First-principles data

According to optB88-vdW//rev-vdW-DF2, adsorbed Al(CH3)2Cl on CoAl(110) (mixed Al/Co termination, CO precoverage 6.6 nm⁻²) (surface cell area 0.91 nm²) (remark: the same calculation in rev-vdW-DF2 missed its lab check on clean surfaces) has an adsorption energy E_ads (negative = bound) of -1.16 eV.